First-principles data

Within r2SCAN, CsNaAu2Te2 (Ibam, No. 72) (remark: without LO-TO splitting) is found to have a maximum zone-center phonon frequency (no LO-TO splitting) of 207 cm⁻¹.

Within r2SCAN, CaMg2AsN (P4/mmm) (remark: without LO-TO splitting) is found to have a maximum zone-center phonon frequency (no LO-TO splitting) of 504 cm⁻¹.

KBO2 (Fd-3m) was studied in r2SCAN (remark: without LO-TO splitting), where its maximum zone-center phonon frequency (no LO-TO splitting) equals 1074 cm⁻¹.

WTeO6 (R-3, No. 148) was studied in r2SCAN (remark: without LO-TO splitting), where its maximum zone-center phonon frequency (no LO-TO splitting) equals 974 cm⁻¹.